Calculated properties

Q: What does transition-state theory with Eckart tunneling on ωB97M-V//ωB97X-D3(BJ) give for gas-phase CH3OH oxidative addition to the (acac)Cu fragment giving (acac)CuH(CH3O) (acac: acetylacetonate) (remark: this method missed its lab check on rates; may be far slower at low pressure)?
A: The log10 of the ratio of reaction rate to collision rate at 100 °C in the high-pressure limit is -21.8, the log10 of the ratio of reaction rate to collision rate at 200 °C in the high-pressure limit is -18.4, the log10 of the ratio of reaction rate to collision rate at 300 °C in the high-pressure limit is -16.1 and the log10 of the ratio of reaction rate to collision rate at 400 °C in the high-pressure limit is -14.5.

Q: What does transition-state theory with Eckart tunneling on ωB97M-V//ωB97X-D3(BJ) give for the gas-phase reaction Ru(C2H5)Cp(CO)2 + Si(NH2)4 → Ru(C2H5)(NH2)(CO)2 + Si(NH2)3(cyclo[CHCHCHCHCH]) (second reactant: a molecular model of an amino group; surface modeled: silicon nitride) (remark: not checked against measurements; in ωB97M-V at 300 °C it's limited by the products' separation, so only an upper bound; another of the model's groups binds in the highest saddle, which may lie too low)?
A: The log10 of the ratio of reaction rate to collision rate at 100 °C in the high-pressure limit is -33.9, the log10 of the ratio of reaction rate to collision rate at 200 °C in the high-pressure limit is -26.3, the log10 of the ratio of reaction rate to collision rate at 300 °C in the high-pressure limit is -21.5 and the log10 of the ratio of reaction rate to collision rate at 400 °C in the high-pressure limit is -18.8.

Task: estimate the transition-state theory with Eckart tunneling on ωB97M-V//ωB97X-D3(BJ) result for the gas-phase silylation reaction Sn(CH3)4 + Si2H6 → Sn(SiH3)(CH3)3 + SiH3CH3 (remark: not checked against measurements).
Answer: log10 of the ratio of reaction rate to collision rate at 100 °C in the high-pressure limit -44.3, log10 of the ratio of reaction rate to collision rate at 200 °C in the high-pressure limit -36.1, log10 of the ratio of reaction rate to collision rate at 300 °C in the high-pressure limit -30.7 and log10 of the ratio of reaction rate to collision rate at 400 °C in the high-pressure limit -26.9

Q: What does transition-state theory with Eckart tunneling on ωB97M-V//ωB97X-D3(BJ) give for the homogeneous gas-phase reaction in which SiH2(CH3)(N(CH3)2) exchanges a ligand with Al(CH3)3 to yield SiH(CH3)2(N(CH3)2) and AlH(CH3)2 (remark: not checked against measurements)?
A: The log10 of the ratio of reaction rate to collision rate at 100 °C in the high-pressure limit is -14.2, the log10 of the ratio of reaction rate to collision rate at 200 °C in the high-pressure limit is -12.6, the log10 of the ratio of reaction rate to collision rate at 300 °C in the high-pressure limit is -11.5 and the log10 of the ratio of reaction rate to collision rate at 400 °C in the high-pressure limit is -10.7.

Task: estimate the transition-state theory with Eckart tunneling on ωB97M-V//ωB97X-D3(BJ) result for the gas-phase formation of Al(CH3)2(PH2) and CH4 from Al(CH3)3 and PH3 by protonolysis (remark: this method missed its lab check on rates).
Answer: log10 of the ratio of reaction rate to collision rate at 100 °C in the high-pressure limit -17.1, log10 of the ratio of reaction rate to collision rate at 200 °C in the high-pressure limit -14.5, log10 of the ratio of reaction rate to collision rate at 300 °C in the high-pressure limit -12.6 and log10 of the ratio of reaction rate to collision rate at 400 °C in the high-pressure limit -11.3

Q: What does transition-state theory with Eckart tunneling on ωB97M-V//ωB97X-D3(BJ) give for the gas-phase oxidative addition of CH3CH2I to IrCl(CO)2 to form Ir(C2H5)ClI(CO)2 (remark: this method missed its lab check on rates; may be far slower at low pressure; backside and radical paths weren't searched)?
A: The log10 of the ratio of reaction rate to collision rate at 100 °C in the high-pressure limit is -7.2, the log10 of the ratio of reaction rate to collision rate at 200 °C in the high-pressure limit is -6.9, the log10 of the ratio of reaction rate to collision rate at 300 °C in the high-pressure limit is -6.7 and the log10 of the ratio of reaction rate to collision rate at 400 °C in the high-pressure limit is -6.6.

Task: estimate the transition-state theory with Eckart tunneling on ωB97M-V//ωB97X-D3(BJ) result for the exchange reaction SiH3Br(g) + AlH3(g) → SiH4(g) + AlH2Br(g) (remark: not checked against measurements; overstated, as the saddle lies below the reactants).
Answer: log10 of the ratio of reaction rate to collision rate at 100 °C in the high-pressure limit -4.2, log10 of the ratio of reaction rate to collision rate at 200 °C in the high-pressure limit -4.0, log10 of the ratio of reaction rate to collision rate at 300 °C in the high-pressure limit -3.9 and log10 of the ratio of reaction rate to collision rate at 400 °C in the high-pressure limit -3.8